DFT results

| Compound | Symmetry | System | Method | Remark | Result |
|---|---|---|---|---|---|
| As2 Ga1 In1 | - | PKA on the As sublattice, CuAu-ordered zinc blende structure, bonded to 2 Ga and 2 In, 144-atom cell at 0 K, kicked along [1 -0.03 0.14], 47° from pointing at a bonded neighbour, on a line that passes 1.8 Å from the Ga atom 4.5 Å ahead, one trajectory after a recoil of 11.9 eV | RPBE on r2SCAN geometries | not checked against measurements | trajectory's peak potential energy above that of the defect-free crystal 8.60 eV |
| Ga1 P1 | F-43m, no. 216 | PKA on the P sublattice, bonded to 4 Ga, 144-atom cell at 0 K, kicked along [0.17 -1 0.01], 48° from pointing at a bonded neighbour, on a line that passes 1.6 Å from the Ga atom 4.2 Å ahead, one trajectory after a recoil of 17.2 eV | r2SCAN molecular dynamics | - | potential energy increase ΔU with respect to the ideal lattice after 435.99 fs 12.15 eV |
| Sb2Te3 | - | recoiling Te atom, tetradymite structure, bonded to 3 Sb, 140-atom cell at 0 K, at r2SCAN+rVV10's lattice, kicked along [0.68 -1 0.32 0.05], 28° from pointing at a bonded neighbour, on a line that passes 1.2 Å from the Te atom 4.1 Å ahead, one trajectory after a recoil of 18.8 eV | RPBE on r2SCAN geometries | not checked against measurements | trajectory's peak potential energy above that of the defect-free crystal 11.46 eV |
| N2 O1 Si2 | - | PKA on the Si sublattice, sinoite structure, axes c < b < a, bonded to 3 N and 1 O, 200-atom cell at 0 K, kicked about 3° off [010], 31° from pointing at a bonded neighbour, on a line that passes 0.9 Å from the N atom 1.5 Å ahead, one trajectory after a recoil of 51.4 eV | r2SCAN molecular dynamics | - | potential energy increase ΔU with respect to the ideal lattice after 415.72 fs 21.57 eV; potential energy increase ΔU with respect to the ideal lattice after 622.09 fs 18.33 eV |